Calculated properties

monoclinic GaCsSe2 in C2/c, carriers: holes | PBEsol, with HSE06's band energies | μh (best axis, full matrix elements): 2 cm2/V·s | product of the hole mobility and the 3/2 power of the relative DOS effective mass: 12 cm2/V·s | hole momentum relaxation time: 2 fs | absolute value of the Seebeck coefficient S at p = 10¹⁸ cm⁻³ (p-type, same model): 680 μV/K | hole DOS effective mass from the HSE06 band structure: 4.18 m₀